orthorhombic KAgNiO2 (space group No. 66)
functional: PBE+U
magnetic moment: 0.00 Bohr magnetons per atom

tetragonal Pb2HfSnO6 (space group No. 99), at 10 GPa
functional: RPBE
calculated band gap E_g: 2.59 eV

rocksalt AgCl (space group No. 225), -3% biaxial strain in the (111) plane
functional: PBE
low-frequency dielectric constant: 14.4
measured: unstrained AgCl (rock salt (B1), Fm-3m): static permittivity 12.3 (at 1 MHz)

cubic Laves phase CaIr2
functional: PBEsol
ΔE_f: -0.41 eV atom⁻¹

orthorhombic La2Ag3Cu3Al4 (space group No. 38), +0.8% uniaxial strain along [010]
functional: PBE+D3(BJ)
DOS within ~0.4 eV of E_F: 0.437 states/eV per atom

TaZr2NbO8 (space group P-4m2), at 2.5 GPa
functional: PBEsol
volume per atom: 10.5 A^3/atom

tetragonal Cd3Ag2 (space group No. 123)
functional: PBE
volume per atom: 19.8 A^3/atom

orthorhombic BaTiO3
functional: GW (G0W0@PBE)
calculated band gap E_g: 4.05 eV
measured: BaTiO3 (P4mm): band gap 3.3 eV (n-type)

hcp Re
functional: r2SCAN
DOS within ~0.2 eV of E_F: 0.802 states/eV per atom
average Fermi velocity: 5.713 10⁵ m/s
melting point: 2731 K
measured: melting point 3180 °C, or 3453 K (approximate)

monoclinic Mo4S6SeTe (space group No. 6)
functional: PET-MAD-S 1.6+D3(BJ) (machine-learned potential)
lowest zone-center optical phonon frequency (negative if imaginary): 29.14 cm^-1

orthorhombic FePtPdNi (space group No. 47), -1.2% biaxial strain in the (100) plane
functional: PET-OMat-S (machine-learned potential)
volume per atom: 13.4 A^3/atom

tetragonal HfGe3O8 (space group No. 139), on the lattice of HfZr3O8
functional: PBE
remark: doubtful
DOS within ~0.4 eV of E_F: 0.116 states/eV per atom

orthorhombic Na2CoGeO4 (space group No. 31), +1% biaxial strain in the (100) plane
functional: PBEsol
lattice parameter a: 6.323 Å
b lattice parameter: 6.271 Å
cell length c: 5.407 Å
theoretical density: 3.741 g/cm3
average nearest-neighbour interatomic distance: 1.917 Å
shortest Ge–neighbor distance in the first coordination shell: 1.766 Å

rhombohedral CdMg4S3Se2 (space group No. 160)
functional: PET-MAD-S 1.6 (machine-learned potential)
remark: without LO-TO splitting
highest optical phonon frequency at Γ: 388 cm^-1

orthorhombic FePt2Ni2 (space group No. 44)
functional: r2SCAN+rVV10
remark: doubtful: it includes the strain energy of another functional's geometry
ΔE_f: -0.14 eV atom⁻¹

tetragonal Gd2O2Te (space group No. 139)
functional: PBE
max. atomic spin moment m_s: 6.766 Bohr magnetons